Simulation summary

r2SCAN+rVV10 run on B₃N₃H₃Br₃ (Pnma) finished: average net Bader charge per B atom = 2.16 e, average net Bader charge per N atom = -1.96 e, average net Bader charge per H atom = 0.45 e, average net Bader charge per Br atom = -0.65 e
DFT (r2SCAN) run on Mg₄Ni₂Ga₃ (C2/m) finished: 3d orbital population per Ni atom (occupied states) = 9.0, mean energy of the filled nickel 3d states measured from the Fermi level = -2.06 eV, 4s orbital population per Ga atom (occupied states) = 1.4, mean energy of the filled gallium 4s states measured from the Fermi level = -6.73 eV, 4p orbital population per Ga atom (occupied states) = 3.0, mean energy of the filled gallium 4p states measured from the Fermi level = -3.13 eV
r2SCAN+rVV10 run on Sr5PdP (P21/m) finished: stiffness matrix element C11 = 29.7 GPa, stiffness matrix element C12 = 9.1 GPa, stiffness matrix element C13 = 11.4 GPa, stiffness matrix element C22 = 47.2 GPa, stiffness matrix element C23 = 12.4 GPa, stiffness matrix element C33 = 21.8 GPa
r2SCAN+U run on SrCu₃Rh₄O₁₂ (Im-3) finished: Fermi-level density of states = 0.36 per eV per atom
DFT (r2SCAN) run on Zr₂Ni₃AuAl₂ (P3m1) finished: ρλ along the worst axis = 78.7 ×10⁻¹⁶ Ω m²
r2SCAN+rVV10 run on K₃Ce₃PuS₈ (R-3m) finished: Ce 5d partial density of states at the Fermi level per eV per Ce atom = 0.027, Ce 4f partial density of states at the Fermi level per eV per Ce atom = 3.72, Pu 6d partial density of states at the Fermi level per eV per Pu atom = 0.008, Pu 5f partial density of states at the Fermi level per eV per Pu atom = 3.52, S 3p partial density of states at the Fermi level per eV per S atom = 0.030
r2SCAN+rVV10 run on La₃ZnAlSe₇ (P6₃) finished: 5d orbital population per La atom (occupied states) = 1.8, 4f orbital population per La atom (occupied states) = 0.2, centroid of the occupied La 4f PDOS (E_VBM = 0) = -1.33 eV, 3d orbital population per Zn atom (occupied states) = 10, centroid of the occupied Zn 3d PDOS (E_VBM = 0) = -6.96 eV, 3p orbital population per Al atom (occupied states) = 1.7
r2SCAN+rVV10 run on RbPbVS₄ (P2₁/m) finished: energy separation between the two highest valence bands = 0.00 eV
DFT (r2SCAN) run on SrMgPd2Al (I-4m2) finished: abs. cross section per particle volume (small sphere in water, 400–700 nm) = 32 μm²/μm³, abs. cross section per particle volume (small sphere in water, 700–1350 nm) = 3.5 μm²/μm³
DFT (r2SCAN) run on Nb₂Ni₃Cu (P6₃/mmc) finished: energy width ΔE of the hyperbolic window = 0.00 eV, average imaginary part of the interband relative permittivity (800–2500 nm) = 68
r2SCAN+U run on Pb₂Cu(PO₄)₂ (C2/m) finished: average spin moment ms per Cu site including the moments it induces = 1 Bohr magnetons
DFT (r2SCAN) run on BOYS (R-3) finished: valence-band hole effective mass within the ab plane = 10 m_0, hole mass parallel to the c-axis = 7.0 m_0
DFT (r2SCAN) run on CaPdSb (P-6m2) finished: interband ε2 at 0.5 eV = 19, interband ε2 at 0.75 eV = 15, interband ε2 at 1 eV = 0.57, interband ε2 at 1.25 eV = 0.19, interband ε2 at 1.5 eV = 0.29, interband ε2 at 2 eV = 4.3
hybrid DFT (HSE06) run on CaLaAsSe (R3m) finished: computed minimum vertical gap between the valence and conduction bands = 1.79 eV, computed electronic band gap Eg with SOC included = 1.20 eV
DFT (r2SCAN) run on Ca2Au4In3 (Cmce) finished: E_f = -0.6 eV/atom
DFT (r2SCAN) run on BiGaIr₂S₆ (P2₁/m) finished: bismuth electric field gradient (Vzz) = -47.2 ×10²¹ V/m², Bi quadrupolar asymmetry parameter ηQ = 0.90, Bi quadrupolar coupling magnitude = 482 MHz, highest nuclear quadrupole resonance frequency of bismuth = 74.8 MHz, gallium electric field gradient (Vzz) = -6.04 ×10²¹ V/m², Ga quadrupolar asymmetry parameter ηQ = 0.97
DFT (r2SCAN) run on Sc6RuIn2 (P-62m) finished: interband ε2 at 3 eV = 13, interband ε2 at 5 eV = 7.0
DFT (r2SCAN) run on MnFe₂ (C2/m) finished: stiffness matrix element C44 = 99.5 GPa, stiffness matrix element C55 = 78.6 GPa, stiffness matrix element C66 = 98.5 GPa, stiffness matrix element C15 = -33.9 GPa, stiffness matrix element C25 = -6.9 GPa, stiffness matrix element C35 = 36.9 GPa
DFT (r2SCAN) run on AgSnAsS₄ (Imma) finished: average net Bader charge per Ag atom = 0.48 e, average net Bader charge per Sn atom = 1.69 e, average net Bader charge per As atom = 0.94 e, average net Bader charge per S atom = -0.78 e
r2SCAN+rVV10 run on Na₂CdGeSe₄ (C2) finished: energy above hull (E_hull) = 20 meV/atom, crystal binding energy relative to isolated atoms = 3.14 eV/atom, mass per unit volume = 4.38 g/cm^3
DFT (r2SCAN) run on Pd₆PtAg (P4/mmm) finished: average spin moment ms per Pt site including the moments it induces = 0.47 Bohr magnetons
DFT (r2SCAN) run on Co₄IrS₈ (C2/m) finished: 3d orbital population per Co atom (occupied states) = 7.7, mean energy of the filled cobalt 3d states measured from the Fermi level = -2.00 eV, 5d orbital population per Ir atom (occupied states) = 7.4, mean energy of the filled iridium 5d states measured from the Fermi level = -3.88 eV, 3p orbital population per S atom (occupied states) = 4.4, mean energy of the filled sulfur 3p states measured from the Fermi level = -4.07 eV
r2SCAN+rVV10 run on YAg3Te3 (R-3) finished: valence-band hole effective mass within the ab plane = 0.36 m_0, hole mass parallel to the c-axis = 0.68 m_0
DFT (r2SCAN) run on SrPtSn (P-62m) finished: abs. cross section per particle volume (small sphere in water, 400–700 nm) = 19 μm²/μm³, abs. cross section per particle volume (small sphere in water, 700–1350 nm) = 5.9 μm²/μm³